First-principles data

amorphous HfO2 with 6.7 OH per nm², then modified (added HCl: 6.7 per nm²), recoil ejection of H3O from the surface, kick along the outward normal to the group H3O as a whole, which has no covalent bonds to the surface and whose O lies 0.41 Å below the highest atom, 1.19 nm² cell at 0 K, one trajectory after a recoil of 3.361 eV by r²SCAN molecular dynamics (remark: may be off, as the trajectory didn't conserve energy well; a learned potential made the glass) -> potential energy change ΔV at 8.8 fs along the trajectory 0.25 eV, potential energy change ΔV at 18.9 fs along the trajectory 0.81 eV, potential energy change ΔV at 29.31 fs along the trajectory 1.28 eV, potential energy change ΔV at 43.31 fs along the trajectory 1.65 eV, potential energy change ΔV at 66.65 fs along the trajectory 1.64 eV, potential energy change ΔV at 86.06 fs along the trajectory 1.64 eV